Computed values

formula & space group & case & functional & remark & total magnetization of the cell [Bohr magnetons] & largest local spin magnetic moment μ$_{spin}$ [Bohr magnetons] \\
\hline
orthorhombic CaMg$_2$MnSe$_4$ & Fmmm & selenium-site bismuth (next to 1 Ca, 4 Mg and 1 Mn), 1 out of 16 & SCAN+rVV10 & doubtful: the moment doesn't fit the electron count, so bands are partly filled on this k-mesh & 0.771 & 4.415 \\